| Crystal | System | Method | Remark | Reaction energy ΔE<sub>r</sub> (E<sub>FS</sub> − E<sub>IS</sub>) [eV] |
|---|---|---|---|---|
| a Si dangling bond (backed by two Si and one O) near the interface of HfO2/SiO2 on Si(001) | 0.5 Å into the Si from interface 4, the lower (001) face of Si against SiO2, total charge 0, reaction: Si-H + H2O → Si-OH + H2 | HSE06 hybrid DFT | one path at one site in one model; the molecule starts bonded to another atom; the products have a lower arrangement; not checked against measurements | 1.01 |
| N(Al)2(Ga) dangling-bond defect near the interfaces of Si<sub>3</sub>N<sub>4</sub> with the polar faces of Al<sub>0.25</sub>Ga<sub>0.75</sub>N | 0.8 Å into the Al0.25Ga0.75N from interface 2, the N face, (000-1), of Al0.25Ga0.75N against Si3N4, total charge 0, reaction: N-H + H′2 → N-H′ + HH′ | r2SCAN meta-GGA | one path at one site in one model; an end point may not be fully relaxed; the path dips below its end; not checked against measurements | 0.00 |
| Si2=N• dangling bond near the Si<sub>3</sub>N<sub>4</sub>/polar GaN interfaces | 2.4 Å into the amorphous Si3N4 from interface 2, the N face, (000-1), of GaN against Si3N4, total charge +1, reaction: N-H + H on an anion → bare N + H2 | r2SCAN meta-GGA | one path at one site in one model; not checked against measurements | 2.07 |
| an N dangling bond (backed by three Ga) near the interface of SiO2 on the polar faces of GaN | 0.8 Å into the GaN from interface 2, the N face, (000-1), of GaN against SiO2, total charge 0, reaction: N• + H2 → N-H + H | r2SCAN+rVV10 | one path at one site in one model; not checked against measurements | -0.35 |
| trivalent silicon defect bonded to three oxygen atoms near the interface of SiO<sub>2</sub> on the polar faces of 4H-SiC | 4.6 Å into the amorphous SiO2 from interface 1, the Si face, (0001), of 4H-SiC against SiO2, total charge 0, reaction: Si• + HCl → Si-Cl + H | LC-ωPBE | one path at one site in one model; not checked against measurements | -0.30 |
| a Si dangling bond (backed by two Ge and one Si) near the interface of HfO2/SiO2 on Si0.75Ge0.25(001) strained to Si | 0.6 Å into the Si0.75Ge0.25 from interface 4, the lower (001) face of Si0.75Ge0.25 against SiO2, total charge 0, reaction: Si-H + NH3 → Si-NH2 + H2 | r2SCAN+rVV10 | one path at one site in one model; the bonds that change differ from those named; an end point may not be fully relaxed; the path dips below its end; not checked against measurements | 0.15 |
| oxygen vacancy near the SiO<sub>2</sub>/Si(001) interface | 0.0 Å into the Si from interface 1, total charge +1, reaction: Si-H-Si → Si-Si + H on a nearby anion | HISS | one path at one site in one model; not checked against measurements | 0.34 |
| SiO2 on Si0.75Ge0.25(001) strained to Si | Si dangling bond (backed by two Si and one Ge, a model of the Pb1 centre) near the interface, 1.0 Å into the Si0.75Ge0.25 from interface 1, total charge 0, reaction: Si• + HCl → Si-Cl + H | r2SCAN+rVV10 | one path at one site in one model; not checked against measurements | 1.31 |
| a regular In-O bond near the interface of amorphous SiO2 on amorphous InGaZnO4 | 1.8 Å into the amorphous InGaZnO4 from interface 1, total charge 0, reaction: among the atoms of In-O + HF, a step that breaks In-O, In-O, Zn-O, Zn-F, Zn-O and O-H and forms In-O, In-F, Zn-O, Zn-O and O-H | r2SCAN+rVV10 | one path at one site in one model; may include a change elsewhere in the stack; not checked against measurements | -0.04 |
| trivalent Si center back-bonded to two Si atoms and one O atom near the Si(001)/HfO<sub>2</sub> interface | 0.4 Å into the Si from interface 1, the upper (001) face of Si against HfO2, total charge 0, reaction: Si• + HF → Si-F + H | HSE06 hybrid DFT | one path at one site in one model; the released atom ends up bonded, not free; an end point may not be fully relaxed; the path dips below its start; the reactants have a lower arrangement; not checked against measurements | -1.00 |
| regular Si-Si bond near the Si<sub>4</sub>O<sub>5</sub>N<sub>2</sub>/Si(001) interface | 1.0 Å into the Si from interface 1, total charge 0, reaction: among the atoms of Si-Si + HCl, a step that breaks Si-Si and Cl-H and forms Si-H, Si-Cl and Si-H | HSE06 hybrid DFT | one path at one site in one model; not checked against measurements | 0.35 |
| oxygen vacancy (V_O) close to the interface between amorphous HfO<sub>2</sub> and amorphous InGaZn<sub>4</sub>O<sub>7</sub> | 5.5 Å into the amorphous HfO2 from interface 2, total charge +2, reaction: H in the O vacancy + H on a nearby anion → the vacancy + H2 | r2SCAN meta-GGA | one path at one site in one model; the H2 is bound to the site; the reactants have a lower arrangement; not checked against measurements | 1.28 |
| a Si dangling bond (backed by two Si and one O) near the interface of Al2O3 on Si(001) | 0.6 Å into the Si from interface 1, the upper (001) face of Si against Al2O3, total charge 0, reaction: Si• + HF → Si-F + H | HISS | one path at one site in one model; the released atom ends up bonded, not free; not checked against measurements | -0.21 |
| intact Zn–O bond near the amorphous HfO<sub>2</sub>/amorphous In<sub>3</sub>GaZn<sub>2</sub>O<sub>8</sub> interface | 0.9 Å into the amorphous HfO2 from interface 1, total charge 0, reaction: among the atoms of Zn-O + HF, a step that breaks O-H and Hf-O and forms Zn-O, O-Hf and O-H | r2SCAN+rVV10 | one path at one site in one model; not checked against measurements | -0.55 |
| Si2N2O on Si(001) | Si dangling bond (backed by three Si, a centre of the Pb family) near the interface, 0.8 Å into the Si from interface 1, total charge 0, reaction: Si• + H2 → Si-H + H | r2SCAN meta-GGA | one path at one site in one model; the released atom ends up bonded, not free; an end point may not be fully relaxed; the path dips below its start; the products have a lower arrangement; the same calculation in HSE06 missed its lab check | 0.24 |
| oxygen vacancy (V_O) close to the interface between amorphous HfO<sub>2</sub> and amorphous SiO<sub>2</sub> | 2.0 Å into the amorphous HfO2 from interface 1, total charge 0, reaction: among the atoms of the O vacancy + H2, a step that breaks Hf-H, Hf-O, Hf-H, Hf-O, Hf-O and Hf-H and forms Hf-O, Hf-H, Hf-O, Hf-O, Hf-O, Hf-O, Hf-H, Hf-H and O-Si | r2SCAN+rVV10 | one path at one site in one model; may include a change elsewhere in the stack; the start was held apart, and is no minimum; the start differs between HSE06 and r2SCAN; not checked against measurements | -1.15 |